Simulation summary

As4 Ga2 In3 Sb1 (R3m), +2% isotropic strain within the (0001) plane | MACE-MPA-0 (machine-learned potential) (remark: without LO-TO splitting) | top optical phonon 230 cm⁻¹
V-Ni compound VNi (P2₁/m), uniaxial strain ∥ [010]: +0.8% | HSE12s (remark: without LO-TO splitting) | top optical phonon 301 cm⁻¹
K1 S1 Se1 Y1 (R3m) | r2SCAN (remark: without LO-TO splitting) | top optical phonon 259 cm⁻¹
HgSbP (Cm), +1.6% uniaxial strain along [010], other dimensions held | rVV10 (remark: without LO-TO splitting) | top optical phonon 322 cm⁻¹
Ti-Au-In compound TiAuIn₂ (P4/mmm), uniaxially strained by -3.6% along [001], zero transverse strain | PET-OMat-S (machine-learned potential) (remark: without LO-TO splitting) | top optical phonon 229 cm⁻¹
rubidium lithium hydride RbLi₂H₃ (Immm) | PET-MAD-S 1.6 (machine-learned potential) (remark: without LO-TO splitting) | top optical phonon 994 cm⁻¹
Ru-Cu-Zn-Cd compound Ru₂Cu₂Zn₃Cd (Fmmm), -1% isotropic strain within the (001) plane | SevenNet-0 (machine-learned potential) (remark: doubtful: it relaxed to a cell whose proportions differ from the given one's by over 8%; without LO-TO splitting) | top optical phonon 239 cm⁻¹
Nb-Ru-Rh-Al compound NbRuRhAl (I4̄m2) | r2SCAN (remark: without LO-TO splitting) | top optical phonon 312 cm⁻¹
lanthanum nickel oxide LaNiO₄ (P1̄), uniaxial strain ∥ [001]: +2% | PET-OMat-S (machine-learned potential) (remark: without LO-TO splitting) | top optical phonon 820 cm⁻¹
Sc-Hf-Pt compound ScHf₂Pt₃ (P4/mmm) | HISS (remark: without LO-TO splitting) | top optical phonon 226 cm⁻¹
Lu-Ni-Au compound LuNi₄Au (F4̄3m) | r2SCAN (remark: without LO-TO splitting) | top optical phonon 330 cm⁻¹
ordered Mg₀.₈Zn₀.₂S (I4̄m2) | PBEsol (remark: without LO-TO splitting) | top optical phonon 416 cm⁻¹
Mg-Ti-Pt-Pd compound MgTiPtPd (F4̄3m) | SOGGA11 (remark: without LO-TO splitting) | top optical phonon 287 cm⁻¹
Cd4 Hg1 S1 Te4 (R3m) | PET-OMAD-S (machine-learned potential) (remark: without LO-TO splitting) | top optical phonon 262 cm⁻¹
scandium indium gallium nitride Sc₂In₂GaN₅ (R3m) | PET-OMAD-S+D3(BJ) (machine-learned potential) (remark: without LO-TO splitting) | top optical phonon 639 cm⁻¹
SrIr3Ga2 (P6/mmm) | PET-OMAD-S (machine-learned potential) (remark: without LO-TO splitting) | top optical phonon 278 cm⁻¹